According to r²SCAN, a neutral missing Si atom (v_Si) in LiSiBO4 (space group C2221, No. 20) has a change in total supercell magnetisation on introducing a vacancy of 0.00 μB.